At the r2SCAN+rVV10 level, Ag4HfTe4 in I-42m, no. 121 shows an E(VB) − E(VB−1) of 0.02 eV.
According to r²SCAN, Ni4PtY in Cmmm, no. 65 has a maximum ρλ over the transport axes of 12.7 ×10⁻¹⁶ Ω m² and a charge-current spin polarization Pj of 8 %.
At the r²SCAN level, Ag3Au5 in Pmm2 shows an orbital-resolved DOS at EF for Ag 4d (eV⁻¹ per Ag atom) of 0.047 and an orbital-resolved DOS at EF for Au 5d (eV⁻¹ per Au atom) of 0.086.
At the r²SCAN level, Ti4AlGe6Si in I-4m2 shows an average Bader volume of Ti of 10.6 Å^3, an average Bader volume of Al of 10.3 Å^3, an average Bader volume of Ge of 19.7 Å^3 and an average Bader volume of Si of 16.9 Å^3.
According to r²SCAN, Yb3Re2O10 in C2/m has a bare plasma frequency ωpl of 0.38 eV, a root mean square (RMS) electron velocity on the Fermi surface of 0.22 ×10⁵ m/s, an electrical resistivity times electron MFP of 81.3 ×10⁻¹⁶ Ω m², a minimum plasma frequency of 0.27 eV, a largest principal plasma frequency of 0.43 eV and a ρ0λ along the best axis of 62.7 ×10⁻¹⁶ Ω m².
According to r²SCAN, AlCu3La2 in P63/mmc, no. 194 has an Al 3p electron count per atom (filled states) of 2.5 and an EF-referenced center of mass of the occupied Al 3p partial DOS of -2.38 eV.
At the r2SCAN+rVV10 level, RbVSe2 in Fddd shows a G-modulus of 8.7 GPa, a Young's modulus of elasticity of 22.6 GPa, a Poisson ratio (ν) of 0.30, a density of 4.03 g/cm³, a bulk modulus of 17.7 GPa and a universal anisotropy factor AU of 1.5.
According to r²SCAN, Ca2MgIr2In3 in Cm has a bare plasma frequency ωpl of 3.88 eV, a root mean square (RMS) electron velocity on the Fermi surface of 5.31 ×10⁵ m/s, an electrical resistivity times electron MFP of 18.9 ×10⁻¹⁶ Ω m², a minimum plasma frequency of 1.79 eV, a largest principal plasma frequency of 4.59 eV and a ρ0λ along the best axis of 12.3 ×10⁻¹⁶ Ω m².